Task: estimate the r2SCAN+rVV10 result for Dy1 Rb1 Te3 Zn1 [No. 63].
Answer: mean Bader charge (Rb) 0.80 e, mean Bader charge (Dy) 1.79 e, mean Bader charge (Zn) 0.52 e and mean Bader charge (Te) -1.04 e